DFT results

Compound  Symmetry  System  Functional  Remark  Conduction band minimum below the vacuum level [eV]  experiment
ordered Ge₀.₇₅Si₀.₂₅  P6₃mc  (101̄0) surface, 3.5 Å thick hydrogen-passivated film  HSE06@PBE  -  2.97  -
TaLiO₃  Cmcm  (100) surface, 9.9 Å thick  PBEsol  -  4.27  -
PbSe  Cmcm  sheet, 1 layer  LDA  -  3.40  PbSe (Fm-3m): electron affinity 4.2 eV
Cd₂MgS₂Se  P3m1  (112̄0) surface, 8.4 Å thick  PBE  -  4.14  -
HfCaNP  R3m  (112̄0) surface, 5.3 Å thick  LDA  -  2.82  -
AuKS  Cmcm  (100) surface, 15.7 Å thick  r²SCAN  -  2.10  -
ordered GaTe₀.₅Se₀.₅  R3m  sheet, 2 monolayers  SCAN  doubtful  3.78  -
ordered Cd₀.₅Hg₀.₅Se₀.₅Te₀.₅  R3m  (112̄0) surface, 4.5 Å thick  AM05  -  3.48  -